DFT results

Crystal; Space group; Method; ΔEf [eV/atom]
dysprosium formate; R3m, No. 160; r²SCAN; -1.55
Co3 Ga3 Ge1; R-3m, No. 166; r²SCAN; -0.10